Computed values

r2SCAN ΔSCF on r2SCAN+rVV10 geometries predicts that a C atom (bonded to H and 2 C, and to Mo of the surface; C-C 1.43 to 1.45 Å, C-surface Mo 2.58 Å) of intact adsorbed aniline on bare Mo(110) (coverage 0.89 per nm²) (remark: not checked against measurements) has a core-level C 1s binding-energy shift (relative to C bonded to H and 2 C in gaseous aniline, 1.39 and 1.39 Å from its heavy neighbours, after adding the adsorbate-free surface's work function) of -0.81 eV, an initial-state part of the C 1s shift (relative to C bonded to H and 2 C in gaseous aniline, 1.39 and 1.39 Å from its heavy neighbours, after adding the adsorbate-free surface's work function) of 2.10 eV and a final-state (screening) part of the C 1s shift (relative to C bonded to H and 2 C in gaseous aniline, 1.39 and 1.39 Å from its heavy neighbours, after adding the adsorbate-free surface's work function) of -2.91 eV. r2SCAN ΔSCF on r2SCAN+rVV10 geometries predicts that a C atom (bonded to H and 2 C, and to Al of the surface) of intact adsorbed pyrrole on clean α-Al2O3(0001) (0.73 nm⁻² coverage) (remark: not checked against measurements) has a core-level C 1s binding-energy shift (relative to C bonded to H and 2 C in gaseous pyrrole) of 0.40 eV, an initial-state part of the C 1s shift (relative to C bonded to H and 2 C in gaseous pyrrole) of 1.34 eV and a final-state (screening) part of the C 1s shift (relative to C bonded to H and 2 C in gaseous pyrrole) of -0.94 eV. r2SCAN ΔSCF on r2SCAN+rVV10 geometries gives a C atom (in C11H13Hf; bonded to 3 H and Hf) of reacted HfCp2Me2 (split into C11H13ClHf (with Cl from the slab, with no bond to the surface) and CH3 (on Si)) on Si(100)-(2×1), with one Cl on each dimer atom (coverage 0.85 per nm²) (remark: not checked against measurements; other products may be lower) a core-level C 1s binding-energy shift (relative to C bonded to 3 H and Hf in gaseous HfCp2Me2) of -0.34 eV, an initial-state part of the C 1s shift (relative to C bonded to 3 H and Hf in gaseous HfCp2Me2) of 0.53 eV and a final-state (screening) part of the C 1s shift (relative to C bonded to 3 H and Hf in gaseous HfCp2Me2) of -0.87 eV. r2SCAN ΔSCF on r2SCAN+rVV10 geometries predicts that a C atom (bonded to 3 H and Ga; one of 2 alike) of intact adsorbed GaMe3 on clean NiSi(010) (Pnma setting, b the shortest axis) (0.89 nm⁻² coverage) (remark: not checked against measurements; the thin slab distorts; the surface is metastable, as it has a lower form; at best metastable, as a reacted form is lower) has a core-level C 1s binding-energy shift (relative to C bonded to 3 H and Ga in gaseous GaMe3, after adding the adsorbate-free surface's work function) of -1.72 eV, an initial-state part of the C 1s shift (relative to C bonded to 3 H and Ga in gaseous GaMe3, after adding the adsorbate-free surface's work function) of 0.40 eV and a final-state (screening) part of the C 1s shift (relative to C bonded to 3 H and Ga in gaseous GaMe3, after adding the adsorbate-free surface's work function) of -2.12 eV. RPBE ΔSCF on r2SCAN+rVV10 geometries gives a C atom (bonded to 3 H and C) of intact adsorbed EtOH on clean (0001) surface of cobalt (1.19 nm⁻² coverage) (remark: not checked against measurements; the hole is probably overscreened in this small cell) a core-level C 1s binding-energy shift (relative to C bonded to 3 H and C in gaseous EtOH, after adding the adsorbate-free surface's work function) of -0.83 eV. r2SCAN ΔSCF on r2SCAN+rVV10 geometries gives a C atom (in a molecule with no bond to the surface; bonded to 2 H, C and Si) of intact adsorbed Si(nPr)Cl3 on amorphous SiO2 bearing 4.1 OH groups per square nanometer (0.69 nm⁻² coverage) (remark: not checked against measurements; one small patch, and a learned potential made the glass; the surface is metastable, as it has a lower form) a core-level C 1s binding-energy shift (relative to C bonded to 2 H, C and Si in gaseous Si(nPr)Cl3) of -0.78 eV, an initial-state part of the C 1s shift (relative to C bonded to 2 H, C and Si in gaseous Si(nPr)Cl3) of 0.01 eV and a final-state (screening) part of the C 1s shift (relative to C bonded to 2 H, C and Si in gaseous Si(nPr)Cl3) of -0.79 eV. RPBE ΔSCF on r2SCAN+rVV10 geometries gives a C atom (in C2H6ClSi; bonded to 3 H and Si, and to Ru of the surface) of reacted SiMe2Cl2 (split into C2H6ClSi (on Ru) and Cl (on Ru)) on bare Ru(0001) (coverage 0.99 per nm²) (remark: not checked against measurements; other products may be lower) a core-level C 1s binding-energy shift (relative to C bonded to 3 H and Si in gaseous SiMe2Cl2, after adding the adsorbate-free surface's work function) of -1.89 eV. r2SCAN ΔSCF on r2SCAN+rVV10 geometries predicts that a C atom (bonded to O and 2 C, and to O of the surface) of intact adsorbed acetylacetone (enol) on bare monoclinic-phase HfO2 (-111) substrate (0.76 nm⁻² coverage) (remark: not checked against measurements; at best metastable, as a reacted form is lower) has a core-level C 1s binding-energy shift (relative to C bonded to O and 2 C in gaseous Hacac, 1.25, 1.43 and 1.50 Å from its heavy neighbours) of 0.57 eV, an initial-state part of the C 1s shift (relative to C bonded to O and 2 C in gaseous Hacac, 1.25, 1.43 and 1.50 Å from its heavy neighbours) of 1.83 eV and a final-state (screening) part of the C 1s shift (relative to C bonded to O and 2 C in gaseous Hacac, 1.25, 1.43 and 1.50 Å from its heavy neighbours) of -1.26 eV. r2SCAN ΔSCF on r2SCAN+rVV10 geometries predicts that a C atom (in C4H10Al; bonded to 2 H, C and Al; one of 2 alike) of reacted AlEt3 (split into C4H10Al (on Ge) and C2H5 (on Si)) on Si0.5Ge0.5(100)-(2×1), with one H on each dimer atom (coverage 0.82 per nm²) (remark: not checked against measurements; one random arrangement of the alloy; other products may be lower) has a core-level C 1s binding-energy shift (relative to C bonded to 2 H, C and Al in gaseous AlEt3) of -0.94 eV, an initial-state part of the C 1s shift (relative to C bonded to 2 H, C and Al in gaseous AlEt3) of 0.53 eV and a final-state (screening) part of the C 1s shift (relative to C bonded to 2 H, C and Al in gaseous AlEt3) of -1.47 eV. r2SCAN ΔSCF on r2SCAN+rVV10 geometries gives a C atom (bonded to 3 H and N; one of 2 alike) of intact adsorbed SiMe3(NMe2) on clean (111) surface of iridium (0.98 nm⁻² coverage) (remark: not checked against measurements) a core-level C 1s binding-energy shift (relative to C bonded to 3 H and N in gaseous SiMe3(NMe2), after adding the adsorbate-free surface's work function) of -0.50 eV, an initial-state part of the C 1s shift (relative to C bonded to 3 H and N in gaseous SiMe3(NMe2), after adding the adsorbate-free surface's work function) of 1.98 eV and a final-state (screening) part of the C 1s shift (relative to C bonded to 3 H and N in gaseous SiMe3(NMe2), after adding the adsorbate-free surface's work function) of -2.48 eV. r2SCAN ΔSCF gives Hf on C's site in C (Fd-3m) (charge 0, atom: C with 4 C at 1.53 to 1.59 Å and 1 Hf at 2.59 Å, 2.6 Å from the defect) (remark: such values missed their lab check) a core-level C 1s binding-energy shift (relative to the perfect crystal) of 0.52 eV, an initial-state part of the C 1s shift (relative to the perfect crystal) of 0.68 eV and a final-state (screening) part of the C 1s shift (relative to the perfect crystal) of -0.16 eV. PBEsol ΔSCF on r2SCAN+rVV10 geometries gives a C atom (bonded to H and 2 O, and to O of the surface) of intact adsorbed HCOOH on monoclinic ZrO2(-111) hydroxylated to 4.5 bridged OH groups/nm² (0.75 nm⁻² coverage) (remark: not checked against measurements; at best metastable, as a reacted form is lower; a bond of the surface opens) a core-level C 1s binding-energy shift (relative to C bonded to H and 2 O in gaseous HCOOH) of -2.03 eV. RPBE ΔSCF on r2SCAN+rVV10 geometries gives a C atom (in CHO2; bonded to 2 O, and to Rh of the surface) of reacted HCOOH (split into CHO2 (on Rh) and H (on Rh)) on clean (111) surface of rhodium (1.01 nm⁻² coverage) (remark: not checked against measurements; other products may be lower) a core-level C 1s binding-energy shift (relative to C bonded to H and 2 O in gaseous HCOOH, after adding the adsorbate-free surface's work function) of -3.75 eV. PBEsol ΔSCF on r2SCAN+rVV10 geometries predicts that a C atom (in C4H9S; bonded to 2 H, C and S) of reacted BuSH (split into C4H9S (on Ru) and H (on Ru)) on clean RuAl(110) surface (1.00 nm⁻² coverage) (remark: not checked against measurements; other products may be lower) has a core-level C 1s binding-energy shift (relative to C bonded to 2 H, C and S in gaseous BuSH, after adding the adsorbate-free surface's work function) of -2.01 eV. PBEsol ΔSCF on r2SCAN+rVV10 geometries predicts that a C atom (in C2H5Zn; bonded to 3 H and C) of reacted ZnEt2 (split into C2H5Zn (on N and Si) and C2H5 (on Si)) on pristine (0001) facet of β-phase Si3N4 (0.67 nm⁻² coverage) (remark: not checked against measurements; the surface is metastable, as it has a lower form; other products may be lower) has a core-level C 1s binding-energy shift (relative to C bonded to 3 H and C in gaseous ZnEt2) of -0.12 eV. r2SCAN ΔSCF on r2SCAN+rVV10 geometries gives a C atom (bonded to 3 H and Si; one of 3 alike) of intact adsorbed SiMe3Cl on clean (111) surface of copper (1.14 nm⁻² coverage) (remark: not checked against measurements; the hole is probably overscreened in this small cell) a core-level C 1s binding-energy shift (relative to C bonded to 3 H and Si in gaseous SiMe3Cl, after adding the adsorbate-free surface's work function) of -0.90 eV and a final-state (screening) part of the C 1s shift (relative to C bonded to 3 H and Si in gaseous SiMe3Cl, after adding the adsorbate-free surface's work function) of -1.80 eV. r2SCAN ΔSCF on r2SCAN+rVV10 geometries predicts that a C atom (bonded to 3 C and Ru) of intact adsorbed Ru(EtCp)2 on bare W(110) (coverage 0.88 per nm²) (remark: not checked against measurements; partly dissociated, with a bond stretched by over 18%) has a core-level C 1s binding-energy shift (relative to C bonded to 3 C and Ru in gaseous Ru(EtCp)2, after adding the adsorbate-free surface's work function) of -0.38 eV, an initial-state part of the C 1s shift (relative to C bonded to 3 C and Ru in gaseous Ru(EtCp)2, after adding the adsorbate-free surface's work function) of 1.97 eV and a final-state (screening) part of the C 1s shift (relative to C bonded to 3 C and Ru in gaseous Ru(EtCp)2, after adding the adsorbate-free surface's work function) of -2.35 eV.